TASK run on vacant O site near the boundary between non-crystalline HfO2 and non-crystalline InGaZn4O7, 2.7 Å into the amorphous InGaZn4O7 from interface 1 (remark: one site in one model; a metastable level in HSE06; the glass itself may hold the carrier; the same calculation in HSE06 missed its lab check) finished: transition level above valence band of amorphous InGaZn4O7 (+1/0) = 1.30 eV
HISS run on extra H atom at an interstitial site near the amorphous Al2O3/amorphous InGaZn4O7 interface, 3.9 Å into the amorphous Al2O3 from interface 1, bonded to 1 O at charge +1, bonded to 2 Al at charge -1 (remark: one site in one model; one charge is only metastable; the same calculation in HSE06 missed its lab check) finished: transition level above valence band of amorphous InGaZn4O7 (+1/0) = 6.31 eV, transition level above valence band of amorphous InGaZn4O7 (+1/-1) = 4.29 eV